| formula | system | method | remark | length of the shortest adsorbate-to-surface H-Hf bond [Å] |
|---|---|---|---|---|
| SiH<sub>3</sub>(NiPr<sub>2</sub>) on aminated monoclinic HfO<sub>2</sub>(001) bearing 3.8 nm⁻² bridging NH<sub>2</sub> and 3.8 nm⁻² bridging OH | coverage 0.95 per nm², intact | r²SCAN+rVV10 | the surface is metastable, as it has a lower form | 2.45 |